Calculated properties

Within OFR2, neutral V_Si (site 4 of 8) in GeSi4C2 (Cm) (42-atom simulation cell, with respect to the elemental phases) (remark: doubtful: it includes the strain energy of another functional's geometry) is found to have a formation enthalpy of -0.10 eV.

Neutral Ca_Ba in BaSr2CaSe4 (P2/m) (32-atom simulation cell, with respect to the elemental phases) was studied in HSE, where its formation enthalpy equals 0.12 eV.

A neutral Ni vacancy in CaNi4Sb2 (P42/mnm) (28-atom cell, from the pure elements) was studied in r²SCAN, where its formation enthalpy equals 0.66 eV.

Neutral Mg_i in MgGe2I6 (P-1) (36-atom simulation cell, with respect to the elemental phases) was studied in r2SCAN+rVV10, where its formation enthalpy equals 0.07 eV.

Neutral V_As (site 6 of 8) in In3Ga5As8 (R3m) (48-atom simulation cell, with respect to the elemental phases) was studied in SG4 (remark: doubtful: it includes the strain energy of another functional's geometry), where its formation enthalpy equals 2.99 eV.

Within HSE, neutral Sc_Mn in ScMnAlS4 (Imma) (28-atom simulation cell, with respect to the elemental phases) (remark: doubtful: it includes the strain energy of another functional's geometry) is found to have a formation enthalpy of -2.11 eV.

Within SevenNet-0 (machine-learned potential), neutral V_F (1-fold site) in TlAlF4 (C2/c) (24-atom simulation cell, with respect to the elemental phases) is found to have a formation enthalpy of 4.84 eV.

Neutral V_Zn (next to 4 Te) in MgZn3SeTe3 (Cm) (32-atom simulation cell, with respect to the elemental phases) was studied in BLYP (remark: doubtful: it includes the strain energy of another functional's geometry), where its formation enthalpy equals 2.07 eV.

Neutral V_Hf in Hf2ZnC (R-3m) (28-atom simulation cell, with respect to the elemental phases) was studied in PET-OMat-S (machine-learned potential), where its formation enthalpy equals 4.76 eV.

Within SevenNet-l3i5 (machine-learned potential), neutral V_La in LaPtInGa2 (P4/nmm) (30-atom simulation cell, with respect to the elemental phases) is found to have a formation enthalpy of 2.98 eV.

Neutral O_i in SrRu2GeP (I4mm) (25-atom simulation cell, with respect to the elemental phases) was studied in DFT-LDA (remark: doubtful: it includes the strain energy of another functional's geometry), where its formation enthalpy equals -3.33 eV.

Within r²SCAN, neutral V_O (site 1 of 4) in Al2TaNbO8 (C2) (24-atom simulation cell, with respect to the elemental phases) is found to have a formation enthalpy of 5.84 eV.

A neutral Te vacancy (site 1 of 4) in BiTe2 (C2/m) (36-atom cell, Te-rich) was studied in r2SCAN+D4+SOC (remark: doubtful: it includes the strain energy of another functional's geometry), where its formation enthalpy equals 1.00 eV.

Neutral V_Sr in SrRu2SiP (I4mm) (25-atom simulation cell, with respect to the elemental phases) was studied in r²SCAN, where its formation enthalpy equals 3.88 eV.

Within MACE-MPA-0 (machine-learned potential), a neutral Si-on-Pd antisite in Hf3Pd4Ge2Si2 (C2/m) (33-atom cell, from the pure elements) is found to have a formation enthalpy of 1.75 eV.

Within r²SCAN, a neutral Te-on-I antisite in Cs2TeCl4I2 (I4/m) (36-atom cell, from the pure elements) is found to have a formation enthalpy of 2.03 eV.

Within GGA-PBEsol, a neutral Si vacancy in inverse Heusler Fe2CoSi (F-43m) (32-atom cell, from the pure elements) is found to have a formation enthalpy of 3.87 eV.

Neutral P_As in InAl3P3As (Pmm2) (64-atom simulation cell, with respect to the elemental phases) was studied in DFT-LDA (remark: doubtful: it includes the strain energy of another functional's geometry), where its formation enthalpy equals -0.21 eV.

Neutral V_Ba in Ba2Ir3AgSn4 (P-4m2) (30-atom simulation cell, with respect to the elemental phases) was studied in PET-MAD-S 1.6 (machine-learned potential), where its formation enthalpy equals 3.73 eV.

Within HSE, neutral V_O (3-fold site) in ZnIn2TiO6 (R3) (40-atom simulation cell, with respect to the elemental phases) is found to have a formation enthalpy of 4.59 eV.

Neutral Sn_S (site 7 of 8) in HfSn2PtS8 (P3m1) (36-atom simulation cell, with respect to the elemental phases) was studied in r2SCAN+rVV10, where its formation enthalpy equals 2.13 eV.

Within r2SCAN+SOC, neutral In_i in CuIn (I4/m) (24-atom host supercell, In-rich regime) (remark: doubtful: it includes the strain energy of another functional's geometry) is found to have a formation enthalpy of 0.73 eV.

Neutral V_Ir (next to 8 Ir and 4 Pt) in FeIr6Pt (P4/mmm) (32-atom simulation cell, with respect to the elemental phases) was studied in r2SCAN+rVV10, where its formation enthalpy equals 1.15 eV.

Neutral V_Co (site 4 of 4) in MnCo7 (P4/mmm) (32-atom host supercell, Co-rich regime) was studied in GGA-PBEsol, where its formation enthalpy equals 2.05 eV.

Neutral V_Se (site 4 of 4) in SnPt2S2Se4 (P3m1) (36-atom simulation cell, with respect to the elemental phases) was studied in optB88-vdW (remark: doubtful: it includes the strain energy of another functional's geometry), where its formation enthalpy equals 1.78 eV.

Within HSE, neutral V_S in Zn6S2Se3Te (P-4m2) (24-atom simulation cell, with respect to the elemental phases) is found to have a formation enthalpy of 3.60 eV.

Within r²SCAN, neutral Ru_P in BaRu2BP (I4mm) (25-atom simulation cell, with respect to the elemental phases) is found to have a formation enthalpy of 5.79 eV.

Within r²SCAN, a neutral O interstitial in Y3ZnGa3Ge2 (P31m) (27-atom cell, from the pure elements) is found to have a formation enthalpy of -3.26 eV.

Neutral Pt_Ru in RuRhPt6 (P4/mmm) (32-atom simulation cell, with respect to the elemental phases) was studied in PET-OMat-S (machine-learned potential), where its formation enthalpy equals -0.25 eV.

Neutral V_Sn (6-fold site) in Co3Sn2 (R-3m) (30-atom host supercell, Co-rich regime) was studied in r2SCAN+rVV10 (remark: doubtful: it includes the strain energy of another functional's geometry), where its formation enthalpy equals 2.14 eV.

Within r2SCAN+SOC, neutral B_i in BaSi6 (Cmcm) (28-atom host supercell, Si-rich regime) is found to have a formation enthalpy of 1.67 eV.

Within MACE-MPA-0 (machine-learned potential), neutral V_In (next to 2 N and 2 P) in In2Al2N3P (Pm) ((001) biaxial strain ε = -2.4% (indexed on the ordered crystal's axes), 32 atoms per cell, elemental reference states) is found to have a formation enthalpy of -0.49 eV.